{"compound": "trivalent Si center back-bonded to two N atoms and one O atom near the Si(001)/Si₄O₅N₂ interface", "system": "1.9 Å into the amorphous Si4O5N2 from interface 1, total charge 0, reaction: Si-H + HF → Si-F + H2", "method": "r2SCAN+rVV10", "remark": "one path at one site in one model; not checked against measurements", "activation energy of the forward reaction [eV]": 1.61, "activation energy of the reverse reaction [eV]": 2.67, "ΔE_rxn [eV]": -1.06}
{"compound": "O-vacancy defect near the interface of an amorphous Al₂O₃ film on amorphous InGa₃Zn₂O₈", "system": "6.7 Å into the amorphous InGa3Zn2O8 from interface 2, total charge 0, reaction: the O vacancy + H2 → 2 H on its cations", "method": "DFT-r2SCAN", "remark": "one path at one site in one model; not checked against measurements", "activation energy of the forward reaction [eV]": 1.14, "activation energy of the reverse reaction [eV]": 0.84, "ΔE_rxn [eV]": 0.31}
{"compound": "three-coordinated Si dangling-bond site (all three neighbours O) near the interface of SiO₂ on a Si(001) substrate, interface model 3", "system": "3.6 Å into the amorphous SiO2 from interface 2, total charge 0, reaction: Si-H + H′2 → Si-H′ + HH′", "method": "HISS", "remark": "one path at one site in one model; the same calculation in HSE06 missed its lab check", "activation energy of the forward reaction [eV]": 2.52, "activation energy of the reverse reaction [eV]": 2.85, "ΔE_rxn [eV]": -0.33}
{"compound": "Ga DB backed by three N atoms near the Al₀.₂₅Ga₀.₇₅N(0001)/Al₂O₃ interface", "system": "0.9 Å into the Al0.25Ga0.75N from interface 1, the Ga face, (0001), of Al0.25Ga0.75N against Al2O3, total charge 0, reaction: Ga• + HF → Ga-F + H", "method": "r2SCAN+rVV10", "remark": "one path at one site in one model; the released atom ends up bonded, not free; the reactants have a lower arrangement; not checked against measurements", "activation energy of the forward reaction [eV]": 0.77, "ΔE_rxn [eV]": 0.15}